Simulation summary

NaCr<sub>3</sub>O<sub>8</sub> (space group C2/m, monoclinic); r2SCAN+U; cell volume per atom: 13 A^3/atom
Ag<sub>3</sub>VS<sub>4</sub> (space group Pmn2<sub>1</sub>, orthorhombic); r2SCAN+rVV10; net magnetic moment μ: 0.0 μ_B/atom
NaAgC<sub>2</sub> (space group P4/mmm, tetragonal); r2SCAN+rVV10; theoretical density: 3.59 g cm⁻³; decomposition energy ΔE<sub>d</sub> (compound minus competing phases): 420 meV per atom; atomisation energy per atom: 4.52 eV/atom
chalcopyrite-type ZnSiP<sub>2</sub>; DD-r2SCANH with spin-orbit coupling; calculated VBM–CBM gap: 2.0 eV; vs measured: band gap = 2.07 eV (chalcopyrite)